DFT-r2SCAN gives Rh7In3 (space group C2/m, no. 12) a K_0 of 200 GPa. DFT-r2SCAN gives KScHf3N5 (space group R3m) a K_0 of 172 GPa.